First-principles data

Nb₃MoRu₂ intermetallic (space group P4/mmm), neutral V(Ru) defect, calculated in a cell of 24 atoms | r²SCAN | mean density of states in a window of roughly ±0.4 eV centred on EF: 0.657 states/eV per atom
LaRu₂Ga₂B (lanthanum ruthenium gallium boride) (space group P4/mmm), Sn(Ga) defect, 1-in-8 replacement | r²SCAN | mean density of states in a window of roughly ±0.4 eV centred on EF: 0.316 states/eV per atom